First-principles data

Rh (Fm3̄m), freestanding 0.67-nm-thick (110)-oriented thin film, 5 atomic layers thick, top surface covered by an ordered chlorine overlayer at 9.8 atoms nm⁻² by DFT-r2SCAN (remark: magnetic here, unlike the bulk, perhaps spuriously) -> relaxed interlayer spacing (layers 1 and 2 from the top) 1.348 Å, relaxed interlayer spacing (layers 2 and 3 from the top) 1.312 Å, relaxed interlayer spacing (layers 3 and 4 from the top) 1.429 Å
Cu (Fm3̄m), freestanding 0.25-nm-thick (110)-oriented thin film, number of atomic layers N = 2 by DFT-r2SCAN -> relaxed interlayer spacing (layers 1 and 2 from the top) 0.838 Å
CoAl (Pm3̄m), freestanding 1.2-nm-thick (110)-oriented thin film, 6 atomic layers thick, top surface covered by an ordered fluorine overlayer at 8.9 atoms nm⁻² by DFT-PBEsol -> relaxed interlayer spacing (layers 1 and 2 from the top) 1.997 Å, relaxed interlayer spacing (layers 2 and 3 from the top) 1.994 Å, relaxed interlayer spacing (layers 3 and 4 from the top) 1.999 Å
TiSi₂ (Fddd), freestanding 1.98-nm-thick (111)-oriented thin film, a < b < c, 32 atomic layers thick, both surfaces Si-terminated, cut 0.28 Å above the next Si plane by DFT-r2SCAN (remark: partly reconstructed from the ideal cut) -> relaxed interlayer spacing (layers 1 and 2 from the top) 0.340 Å, relaxed interlayer spacing (layers 2 and 3 from the top) 1.024 Å, relaxed interlayer spacing (layers 3 and 4 from the top) 0.146 Å
CoSi₂ (Fm3̄m), freestanding 3.07-nm-thick (111)-oriented thin film, 30-atomic-layer slab, Si-terminated on both sides, unrelaxed spacing of 0.77 Å to the subsurface Co layer, ordered O adlayer of 8.2 atoms/nm² on the top surface by DFT-r2SCAN -> relaxed interlayer spacing (layers 1 and 2 from the top) 0.757 Å, relaxed interlayer spacing (layers 2 and 3 from the top) 0.829 Å, relaxed interlayer spacing (layers 3 and 4 from the top) 1.463 Å